Computed values

| compound | case | theory | remark | ΔG of TS5 (Si–O cleavage) vs. separated reactants at 25 °C [kJ mol⁻¹] |
|---|---|---|---|---|
| the aqueous cleavage of the Si-O bond of Si(OSiH3)F2-OSiH3 (a cluster model of SiO2) by OH⁻ | 6 further explicit waters, etchant at 1 mol/L, associative path | LC-ωPBE-D3(BJ)/SMD//B3LYP-D4 | this method missed its lab check; in ωB97M-V/SMD it lies below a neighboring minimum, so is no barrier from that side | 6.2 |